* cubic titanium(III) nitride in Fm-3m, open-type step running in the [11-2] direction on the (111) facet with titanium termination, monolayer-high unreconstructed step from the (243) vicinal surface, terrace width 8.9 Å, second most stable edge termination in PBEsol for μ midway between the elemental limits, lowest-coordinated edge atom Ti (CN 2), stoichiometric: PBEsol lowering of the step energy by relaxation (per period) 376 meV, number of missing neighbours per period (within 2.53 Å, beyond the terraces') 2, step period 5.16 Å, step height 2.43 Å